DFT results

c-Si, Au–Cr complex ($\mathrm{Au_{Si}}$–$\mathrm{Cr_{i}}$), charge -1, spin 2, about Cs symmetry, nucleus: Si with 4 Si at 2.32 to 2.42 Å and 1 Cr at 2.51 Å, 2.51 Å from the atom with the most spin | DD-PBE0 on HSE06 geometries (remark: sensitive to the k-mesh; the isotropic part lacks core polarization) | Si-29 contact hyperfine constant: 9.40 MHz | anisotropic HF interaction constant b for ²⁹Si (defined by A∥ = a + 2b): 1.18 MHz
4H-SiC (P63mc), B on Si's site next to Mg on Si's site, 4H polytype, charge -2, spin 1/2, on the quasi-cubic site of Si and the quasi-cubic site of Si, about C1 symmetry, nucleus: Si with 4 C at 1.87 to 1.90 Å, 4.36 Å from the atom with the most spin | DD-PBE0 on HSE06 geometries (remark: the isotropic part lacks core polarization) | Si-29 contact hyperfine constant: -11.7 MHz | anisotropic HF interaction constant b for ²⁹Si (defined by A∥ = a + 2b): -2.55 MHz